{"compound": "low-density a-InGaZnO₄ model with ρ = 5.24 g·cm⁻³", "system": "Zn atom (bonded to 4 O; 2.57 Å from the defect) at interstitial H (charge +1; as a hydroxyl; nearest metals Zn at 2.6 Å, Zn at 2.6 Å, In at 2.8 Å, In at 2.9 Å and Ga at 3.2 Å)", "method": "HSE06 on r²SCAN geometries", "remark": "such values missed their lab check; a learned potential made the glass", "C_Q (e²qQ/h) of ⁶⁷Zn [MHz]": 18.6}
{"compound": "amorphous indium zinc oxide with an atomic In:Zn ratio of 1:5", "system": "Zn atom (bonded to 4 O; 2.41 Å from the defect) at interstitial H (charge -1; as H on metal; nearest metals Zn at 1.6 Å, Zn at 1.7 Å, Zn at 2.4 Å, Zn at 2.6 Å and Zn at 3.1 Å)", "method": "HSE06 on r²SCAN geometries", "remark": "such values missed their lab check; a learned potential made the glass; usually not the lowest form at this charge", "C_Q (e²qQ/h) of ⁶⁷Zn [MHz]": 33.1}